- reaction Ru(C2H5)Cp(CO)2* → Ru(CH3CH)Cp(CO)2* + H* on Ru(10-15) precovered with 8.9 O per nm², 1.69 nm² cell: harmonic transition-state theory on RPBE//rev-vdW-DF2 (remark: the layer rearranges into a higher form than its reference, and a lower one may exist; the layer has a lower arrangement that the search missed; the search may have missed a lower arrangement of the layer; may be too fast, as any rise to the separated fragments isn't counted) 200 °C forward rate constant, log10(k/s⁻¹) 2.6, 300 °C forward rate constant, log10(k/s⁻¹) 4.4, 400 °C forward rate constant, log10(k/s⁻¹) 5.6
- CH3CH2OH* → CH3CH2O* + H* on Rh(111) with 2.5 Me-amd per nm², 1.57 nm² cell, Me-amd: N,N'-dimethylacetamidinate: harmonic transition-state theory on optB88-vdW//rev-vdW-DF2 (remark: the same calculation in rev-vdW-DF2 missed its lab check on clean surfaces' barriers) 200 °C forward rate constant, log10(k/s⁻¹) 5.8, 300 °C forward rate constant, log10(k/s⁻¹) 6.9, 400 °C forward rate constant, log10(k/s⁻¹) 7.6, base-10 logarithm of the per-site reverse rate constant in s⁻¹ at 300 °C and unit coverages 6.6
- reaction MoH2Cp2* → MoH2(cyclo[CCHCHCHCH])(Cp)* + H* on Mo(110) precovered with 10.3 CO per nm², 1.75 nm² cell: harmonic transition-state theory on RPBE//rev-vdW-DF2 (remark: an adsorbate's ring lies on the surface, and has nearly left its metal; an adsorbed state may be short-lived; the barrier may be far too high, as the path may not begin at the reactant's lowest pose; may be too fast, as any rise to the separated fragments isn't counted; the reactant is unbound in this method, so this means little) 200 °C forward rate constant, log10(k/s⁻¹) 6.5, 300 °C forward rate constant, log10(k/s⁻¹) 7.8, 400 °C forward rate constant, log10(k/s⁻¹) 8.7
- the reaction SiF3* → SiF2* + F* on Ir(100): harmonic transition-state theory on r2SCAN+rVV10//rev-vdW-DF2 (remark: the same calculation in rev-vdW-DF2 missed its lab check on barriers) 200 °C forward rate constant, log10(k/s⁻¹) -0.9, 300 °C forward rate constant, log10(k/s⁻¹) 1.4, 400 °C forward rate constant, log10(k/s⁻¹) 3.1, base-10 logarithm of the per-site reverse rate constant in s⁻¹ at 300 °C and unit coverages 7.5
- loss of the CH3C(CH2)CH3 ligand from Ni(CH3C(CH2)CH3)* to give Ni* + CH3C(CH2)CH3* on the Al termination of NiAl(100): harmonic transition-state theory on optB88-vdW//rev-vdW-DF2 (remark: the same calculation in rev-vdW-DF2 missed its lab check on barriers; the barrier may be too low, as DFT didn't follow the whole path) 200 °C forward rate constant, log10(k/s⁻¹) 5.2, 300 °C forward rate constant, log10(k/s⁻¹) 6.4, 400 °C forward rate constant, log10(k/s⁻¹) 7.3, base-10 logarithm of the per-site reverse rate constant in s⁻¹ at 300 °C and unit coverages 5.4